At the ωB97X-D3(BJ) level, the transition state of the gas-phase ligand exchange RuHCl(CO)3 + SiH4 → RuH2(CO)3 + SiH3Cl (singlet path) shows a d(Ru–Cl) of the breaking bond of 2.48 Å, a Mayer bond index of the breaking Ru···Cl bond of 0.49, a d(Si–H) of the breaking bond of 1.85 Å, a Mayer bond index of the breaking Si···H bond of 0.32, a d(Ru–H) of the forming bond of 1.66 Å and a Mayer bond order (MBO) of the Ru–H bond being formed of 0.55.